Computed values

Formula; Case; Method; Remark; Result
amorphous InGaZnO4 quenched at 270 K/ps; "Zn atom (bonded to 5 O; 3.38 Å from the defect) at an O vacancy holding one H (charge -1; as H on metal; the missing O was bonded to 1 In, 1 Ga and 2 Zn; nearest metals Ga at 1.7 Å, Zn at 1.9 Å, In at 2.1 Å, Zn at 2.2 Å and Zn at 3.4 Å)"; DFT-r2SCAN; "such values missed their lab check; a learned potential made the glass; metals trap two of the electrons, and in HSE06 such forms are almost never as stable as charge +1; the sign means little, as η is near 1"; "C_Q(⁶⁷Zn) -16.3 MHz; η (EFG) 0.90"
bare Ta(110) surface; "C atom (bonded to O and Mo; one of 2 alike) of intact adsorbed Mo(CO)6, 0.81 nm⁻² coverage"; PBEsol ΔSCF on r²SCAN+rVV10 geometries; not checked against measurements; C 1s core-level shift (work function of the adsorbate-free surface added) with respect to C bound to O and Mo in gaseous molybdenum hexacarbonyl -2.70 eV